Simulation summary

Within harmonic transition-state theory on rev-vdW-DF2, the reaction Rh(Cp)* + H* → Rh* + CpH* on Rh(211) (remark: this method missed its lab check on barriers; an adsorbate's ring lies on the surface, and has nearly left its metal; only an estimate, as no saddle converged) is found to have a log10 of the forward rate constant in s⁻¹ at 200 °C, per site at unit coverages of 3.6, a log10 of the forward rate constant in s⁻¹ at 300 °C, per site at unit coverages of 5.2 and a log10 of the forward rate constant in s⁻¹ at 400 °C, per site at unit coverages of 6.4.